Calculated properties

## ScCuSi (P-62m)
r²SCAN results
formation energy: -0.70 eV/atom

## LaBiCu2S4 (Pm)
HSE results
calculated band gap: 1.87 eV

## Rh3ScB2 (R-3m)
r²SCAN results
highest vibration at Γ, without the longitudinal shift: 630 cm⁻¹
lowest optical vibration: 56 cm⁻¹
frequency of Sc in step with its own copies: 167 cm⁻¹

## Bi3Ba2K3 (I4cm), temperature: 300
Boltzmann equation in PET-MAD, on a structure that the potential relaxed and DFT didn't results
mean lattice thermal conductivity at 300 K by the Boltzmann equation in a learned potential: 0.55 W/(m K)
lattice thermal conductivity in its best direction at 300 K by the Boltzmann equation in a learned potential: 0.63 W/(m K)
lattice thermal conductivity in its worst direction at 300 K by the Boltzmann equation in a learned potential: 0.39 W/(m K)
ratio of the best direction's lattice thermal conductivity to the worst's at 300 K by the Boltzmann equation in a learned potential: 1.60
mean lattice thermal conductivity with one isotope of each element at 300 K by the Boltzmann equation in a learned potential: 0.55 W/(m K)
mean width of the phonons, as a share of their frequency, at 300 K by the Boltzmann equation in a learned potential: 3.9 %

## ZnB2Se4 (I-4)
r²SCAN results
magnetic moment: 0.00 μB/atom

## KInSnTe4 (I222)
r²SCAN+rVV10 results
magnetic moment: 0.00 μB/atom

## InNb6S8 (P-3)
r²SCAN+rVV10 results
density: 5.68 g/cm³
energy above competing phases: -5 meV/atom
cohesive energy: 5.77 eV/atom
states at Fermi level: 0.19 per eV per atom

## Bi4Ti3Ba (Fmmm)
r²SCAN results
magnetic moment: 0.00 μB/atom